Calculated properties

1. Bi-I, under +3% shear between [0001] and [11-20]: GGA-PBE mean distance to the nearest neighbour 3.090 Å, shortest distance from Bi to its first shell of neighbours 3.090 Å, longest distance from Bi to its first shell of neighbours 3.132 Å
2. Ga4Al4NP7 (Cm), under +3.6% shear between [001] and [010]: GGA-PBE mean distance to the nearest neighbour 2.251 Å, shortest distance from P to its first shell of neighbours 2.336 Å, longest distance from P to its first shell of neighbours 2.462 Å
3. PtAgCu2 (R3m), at the lattice parameters of NiAgCu2: GGA-PBEsol mean distance to the nearest neighbour 2.494 Å, mean distance from the Pt site to its 12 nearest neighbours 2.653 Å
4. LaYAl2O6 (R32), +3.6% uniaxial strain along [11-20], other dimensions held: r²SCAN mean distance to the nearest neighbour 2.001 Å
5. CoNiSi4 (P4/mmm), -2.4% uniaxial strain along [100], other dimensions held: GGA-PBEsol mean distance to the nearest neighbour 2.280 Å, shortest distance from Co to its first shell of neighbours 2.269 Å, longest distance from Co to its first shell of neighbours 2.287 Å
6. PbSb (P6/mmm), at the lattice parameters of SnSb: r²SCAN mean distance to the nearest neighbour 3.080 Å, mean distance from the Pb site to its 8 nearest neighbours 3.207 Å
7. Zr2SSe3, two-dimensional crystal: GGA-PBE mean distance to the nearest neighbour 2.626 Å, height between the outermost atoms 3.379 Å, lattice constant a 3.668 Å, lattice constant b 6.348 Å, mean distance from the Zr site to its 6 nearest neighbours 2.692 Å
8. kesterite-type Cu2ZnSnS4, under +3% shear between [001] and [110]: GGA-PBEsol mean distance to the nearest neighbour 2.304 Å, shortest distance from Cu to its first shell of neighbours 2.279 Å, longest distance from Cu to its first shell of neighbours 2.284 Å
9. CuAl (Pm-3m), at the lattice parameters of NiAl: GGA-PBEsol mean distance to the nearest neighbour 2.480 Å, mean distance from the Cu site to its 8 nearest neighbours 2.480 Å
10. Li2HgPb (P63/mmc), at the lattice parameters of Li2MgPb: GGA-PBEsol mean distance to the nearest neighbour 2.836 Å, mean distance from the Hg site to its 9 nearest neighbours 3.040 Å
11. LiNbO3-type LiTaO3, +1.5% strain along the [11-20] axis, no transverse cell relaxation: GGA-PBE mean distance to the nearest neighbour 1.956 Å, shortest distance from Ta to its first shell of neighbours 1.919 Å, longest distance from Ta to its first shell of neighbours 2.110 Å
12. MoReS4, two-dimensional crystal, strained +0.8% along both in-plane axes: GGA-PBE mean distance to the nearest neighbour 2.397 Å, height between the outermost atoms 3.226 Å, shortest distance from Mo to its first shell of neighbours 2.407 Å, longest distance from Mo to its first shell of neighbours 2.469 Å